Computed values

compound & symmetry & system & theory & energy of cleavage [J m⁻²] \\
\hline
H2HgNCl & Pmma & sheet, 2 layers & rVV10 & 1.7 \\